crystal & space group & case & theory & result \\
\hline
ordered W0.75Mo0.25S2 & P-6m2 & Ta_W (site 1 of 2), 16.7% Ta doping & r2SCAN+D3(BJ) & lattice constant a 3.188 Å; c 24.67 Å; average nearest-neighbor distance at the 6-coordinate dopant site 2.437 Å; change in cell volume per atom 0.870 % \\
Mg2CaSn2S5 & I4/mmm & - & DFT-PBE & lattice constant a 3.995 Å; c 27.76 Å; mass per unit volume 3.645 g/cc; average distance from each atom to its closest neighbor 2.656 Å; shortest interatomic distance d_min 2.525 Å \\
WMoS2Te2 & P3m1 & - & rev-vdW-DF2 & lattice constant a 3.348 Å; c 13.27 Å \\
Cu & Fm-3m & Ag_Cu, 6.25% Ag doping & DFT-PBE & lattice constant a 3.680 Å; average nearest-neighbor distance at the 12-coordinate dopant site 2.647 Å; change in cell volume per atom 3.022 % \\
CuSnO2 & P4/nmm & Li_Cu, 12.5% Li doping & DFT-PBEsol & lattice constant a 3.796 Å; c 8.857 Å; average nearest-neighbor distance at the 4-coordinate dopant site 1.988 Å; change in cell volume per atom 0.750 % \\
PtNi3Ge2Si2 & Amm2 & - & DFT-PBE & lattice constant a 3.401 Å; unit-cell edge length b 6.434 Å; c 9.774 Å \\
Hf8C5 & R-3m & - & DFT (r2SCAN) & lattice constant a 6.543 Å; c 15.96 Å \\
SnPt3S4Se4 & P2/m & - & rVV10 & lattice constant a 6.482 Å; unit-cell edge length b 3.744 Å; c 10.74 Å; conventional unit-cell parameter β 90.36 deg \\
α-SnO & P4/nmm & N_O, 12.5% N-doped, under +1.2% (001) epitaxial strain & PBE+D3(BJ) & lattice constant a 3.883 Å; c 4.682 Å; average nearest-neighbor distance at the 4-coordinate dopant site 2.203 Å; change in cell volume per atom -0.776 % \\
TaNbCN & P3m1 & B_N, 1 out of 9 & DFT-PBEsol & lattice constant a 2.992 Å; c 5.710 Å; average nearest-neighbor distance at the 6-coordinate dopant site 2.276 Å; change in cell volume per atom 1.029 % \\
CdS & I-4m2 & ε_biaxial = +2%, strain plane (001) & DFT-PBE & lattice constant a 4.275 Å; c 5.756 Å \\
ordered Ga0.5Al0.5N & - & film with its surfaces parallel to the (110) planes, t_film ≈ 10 Å, surface ∥ parent {100}_cubic & DFT-PBEsol & lattice constant a 4.141 Å; unit-cell edge length b 4.145 Å; average distance from each atom to its closest neighbor 2.047 Å; separation of the outermost nuclei along the surface normal 8.427 Å \\